compound	space group	system	method	remark	result	measured
Cs2GeO12Te3	R-3m, no. 166	-	DFT-r2SCAN	-	shear modulus 93 GPa; Young's modulus (Y) 228 GPa	-
CoPV	Pnma, no. 62	-	r2SCAN+rVV10	-	heat of formation -0.86 eV/atom	-
AsIn3Se3	Cm, no. 8	-	DD-RSH-CAM with spin-orbit coupling	-	theoretical E_g^dir − E_g (DD-RSH-CAM) 0.00 eV	-
BaO2Sn	Pbcm, no. 57	-	r2SCANh	-	theoretical E_g 1.41 eV	-
AlAuTi(11-24)	P63/mmc, no. 194	-	r2SCAN+rVV10	-	specific surface energy 1.85 J m⁻²	-
HgNi2Se3	P-3m1, no. 164	-	r2SCAN+rVV10	-	magnetic moment per atom 0.00 μB/atom	-
rhombohedral LaGaO3	R-3c	-	r2SCAN+rVV10	-	heat of formation -3.04 eV/atom	-
Br4Pt4Te3	P-1, no. 2	-	HSE06+D3	-	heat of formation -0.32 eV/atom	-
La4MgMo2O12	P-1	element: O	r2SCAN+U	-	surface V_O formation energy 4.41 eV	-
B3Ca4LiN6	Im-3m, no. 229	-	DFT-r2SCAN	-	heat of formation -1.35 eV/atom	-
Cs3I6La	P42/m, no. 84	-	PBEsol, at the ground state's structure	-	predicted Ce³⁺ 5d level position below the host CBM 0.77 eV	-
Ni2Si	Pnma, no. 62	helium interstitial	DFT-r2SCAN	-	E_b of one added He atom -4.62 eV; relaxation volume of one He interstitial 12.8 Å³; change in total magnetic moment of the cell on adding one He atom 0.00 Bohr magnetons	-
Ba5In5O12	P-1, no. 2	-	DFT-r2SCAN	with most of the surface rearranged	elongation of the equilibrium morphology 1.19; particle flatness (Wulff model) 1.36; percentage of total facet area from the dominant form in the equilibrium morphology 32 %; average surface energy γ_avg of the Wulff particle 0.508 J m⁻²; ΔE_f (5 nm particle) -2.149 eV/atom; particle sphericity from the Wulff construction 0.87	-
KNbNd2O6	C2/m, no. 12	-	DFT-r2SCAN	-	heat of formation -3.25 eV/atom	-
AlN2Zr3(10-10)	P63/mmc, no. 194	-	RPBE	-	ΔE_CO* (RPBE) -1.47 eV	-
Ca2Hf7O16	R-3, no. 148	-	r2SCAN+rVV10	-	density 8.71 g/cm^3; E_hull (compound itself excluded from the hull) 5 meV atom⁻¹; E_coh 7.67 eV/atom	density = 8.346 g/cm³ (powder)
K2PbO2	P-1	-	DFT-r2SCAN	-	density 4.68 g/cm^3; E_hull (compound itself excluded from the hull) -9 meV atom⁻¹; E_coh 3.45 eV/atom	-
InMg2N	P63/mmc, no. 194	-	DFT-HSE06	-	theoretical E_g 0.00 eV	-
C2GaV5	Immm, no. 71	-	r2SCANh	-	heat of formation -0.53 eV/atom	-
BaCaNi(001)	P21/m, no. 11	-	RPA, on RPBE's structures	-	RPA adsorption energy of CO -0.64 eV	-
C3NbTi2	Pnma, no. 62	dilute B dopant	DFT-r2SCAN	-	E_sol(B_C) -0.15 eV; E_sol(B_C) at the solubility limit 0.88 eV; volume change per B atom substituting for C 2.1 Å³	-
La3Ni3Sn4	I-43d, no. 220	-	DFT-r2SCAN	-	compression modulus 75 GPa	-
Ag2BeS4Sn	I-4, no. 82	-	DFT-HSE06	-	theoretical E_g 2.09 eV	-
CuCdSb	F-43m	(311) surface	DFT-r2SCAN	-	specific surface energy 0.71 J m⁻²	-